DFT results

[DFT (r2SCAN)] Sr2WCO6 (space group P-1): Debye characteristic temperature from elastic data = 387.7 K
[PET-OMat-S (machine-learned potential)] Al3NPAs (space group Imm2): Debye characteristic temperature from elastic data = 527.8 K
[PET-OMAD-S (machine-learned potential)] Sc4AsN3 (space group Pm-3m): Debye characteristic temperature from elastic data = 691.9 K
[DFT-PBEsol] HfTiMo2Si4 (space group Pm): Debye characteristic temperature from elastic data = 496.7 K
[PET-OMAD-S (machine-learned potential)] Ga2In4N3As3 (space group Pmm2): Debye characteristic temperature from elastic data = 293.8 K
[DFT-PBEsol] LiTlTiF6 (space group P312): Debye characteristic temperature from elastic data = 220.1 K
[DFT-PBEsol] InGa4As2Sb3 (space group R3m): Debye characteristic temperature from elastic data = 259.8 K
[MACE-MPA-0 (machine-learned potential)] AlBiSe2 (space group C2/c): Debye characteristic temperature from elastic data = 175.0 K